Simulation summary

## gaseous AsMe2(iPr)
PBE0-D3(BJ) results
closest As-C separation between the central atom and its ligands: 1.964 Å
max. As-C bond length (central atom to ligand): 1.983 Å
q(As) of the central atom, IAO: 0.53 e
q(As) of the central atom from Bader analysis: 0.87 e

## gas-phase reaction MoOCl4 + Si(NH2)(OSiH3)3 → Mo(OSi(OSiH3)3)(NH2)Cl4, second reactant: a molecular model of an amino group on oxide; surface modeled: silicon oxynitride
r²SCAN-D4//ωB97X-D3(BJ) results
remark: not checked against measurements
298 K reaction enthalpy: -19.9 kJ mol⁻¹

## a-Al$_{2}$O$_{3}$ (7.2 OH/nm²), reaction Mo(MeCp)(CO)2(NO) → Mo(MeCp)(CO)(NO)* + CO (Mo(MeCp)(CO)2(NO) = dicarbonyl(methylcyclopentadienyl)(nitrosyl)molybdenum) at a full inhibitor layer of (dimethylamino)trimethylsilane (bound by SiMe3(NMe2) + H* → SiC3H9* + C2H7N; 2.7 per nm²), less one molecule per cell,, 1.11 nm² supercell, gas pressure 10 Pa
transition-state theory on optB88-vdW//r²SCAN+rVV10 results
remark: not checked against measurements; from a constrained structure, not a true saddle; one patch of a glass that a learned potential made; the slab has a lower form; the true top may be higher; with estimated vibrations
lg(r$_{net}$ / s⁻¹) per site, competing pathways excluded, T = 150 °C: 0.1
lg(r$_{net}$ / s⁻¹) per site, competing pathways excluded, T = 250 °C: -0.5
lg(r$_{net}$ / s⁻¹) per site, competing pathways excluded, T = 350 °C: -0.8

## unsupported 5-cation-layer HfO$_{2}$ (011) slab cleaved from the monoclinic P21/c phase, clean surface
HSE06 on r²SCAN+rVV10 geometries results
remark: not checked against measurements; the k-mesh can miss a band edge
electron affinity from the bulk band edge for the surface with the higher vacuum level: 2.05 eV
electron affinity χ of the lower-E$_{vac}$ face, referenced to the bulk conduction band minimum: 1.44 eV

## alpha-quartz SiO$_{2}$, $\mathrm{C_{O}}$ center, charge +1, spin 1/2, about C1 symmetry, nucleus: Si with 3 O at 1.61 to 1.64 Å and 1 C at 1.85 Å, 1.85 Å from the atom with the most spin
DFT-HSE06 results
remark: this charge is never the stable one; the isotropic part lacks core polarization
eigenvalue of A(²⁹Si) closest to zero: 28.0 MHz
median-magnitude eigenvalue of A(²⁹Si): 34.7 MHz
²⁹Si principal hyperfine coupling constant of largest magnitude: 37.7 MHz

## amorphous 4:2:3 indium-gallium-zinc oxide, O atom (bonded to 4 In at 2.17 to 2.24 Å), quenched structure 2, no defects
DFT-r2SCAN results
remark: such values missed their lab check; a learned potential made the glass
¹⁷O NMR quadrupolar coupling parameter C_Q: -2.09 MHz
electric-field-gradient (EFG) asymmetry η: 0.60

## amorphous InGaZnO4 with 6.9 OH per nm², surface O atom (bonded to H and Ga, and to In of the adsorbate; donating an H bond to O; 1.9 Å below the adsorbate-free surface's top heavy atom; one of 2 alike) beside intact adsorbed InCl3, coverage 0.86 per nm²
r²SCAN on r²SCAN+rVV10 geometries results
remark: one small patch, and a learned potential made the glass; the surface is metastable, as it has a lower form; partly dissociated, with a bond stretched by over 18%; a bond of the surface opens
ground-state Bader charge of O: -1.33 e
Bader charge on core-ionised O, counting the hole's positive charge: -0.84 e
highest minus lowest initial-state O 1s core-level shift (CLS) among like atoms: 0.29 eV

## isolated S adatom on an unsupported TiS$_{3}$ monolayer
r²SCAN+rVV10 + spin-orbit coupling results
remark: such values missed their lab check
transition level ε(+1/0) measured from the VBM: 0.07 eV
transition level ε(+1/0) measured down from the CBM: 0.45 eV
vacuum-referenced (+1/0) charge transition level: -5.52 eV

## rhombohedral YOF (space group R-3m), As on F's site, with the pure elements as reservoirs
DFT-HSE06 results
remark: not checked against measurements
defect formation enthalpy with the Fermi energy at midgap: 10.41 eV
thermodynamically stable charge state at E$_{F}$ = E$_{VBM}$ + E$_{g}$/2: 1 e
charge-state +4 formation energy (E$_{F}$ at the VB maximum): -1.73 eV
charge-state +2 formation energy (E$_{F}$ at the VB maximum): 3.87 eV
charge-state +1 formation energy (E$_{F}$ at the VB maximum): 7.09 eV
charge-state 0 formation energy (E$_{F}$ at the VB maximum): 10.53 eV

## splitting of the silicon model compound SiHF$_{2}$-SiH$_{3}$ at the Si-Si bond by the OH⁻ anion in water, extra explicit waters: 3, etchant: 1 M, mechanism: associative
ωB97M-V/C-PCM//B3LYP-D4 results
remark: this method missed its lab check; no saddle was found, so a constrained structure stands in for it
Gibbs energy of activation for TS1 measured from the separated reactants (Si-O formation and H transfer, 25 °C): 36.4 kJ mol⁻¹

## 4H-SiC (space group P63mc), Ga on Si's site, 4H polytype, charge 0, spin 1/2, on the hexagonal site of Si, about C1 symmetry, nucleus: Si with 4 C at 1.87 to 1.91 Å, 1.87 Å from the atom with the most spin
DD-PBE0 on HSE06 geometries results
remark: rough, as it's sensitive to the k-mesh; the isotropic part lacks core polarization
²⁹Si isotropic hyperfine coupling constant: 17.1 MHz
²⁹Si anisotropic HFCC A$_{aniso}$ (A∥ = A$_{iso}$ + 2A_aniso): -2.06 MHz

## C (space group #227), $\mathrm{Cu_{C}}$ center, charge -2, spin 1/2, about Cs symmetry, nucleus: Cu with 6 C at 1.78 to 2.49 Å, part of the defect and with the most spin
DFT-HSE06 results
remark: transition-metal guests' couplings missed their lab check; the orbital term is left out, and may be large
b(⁶³Cu) in A∥ = a + 2b: 204 MHz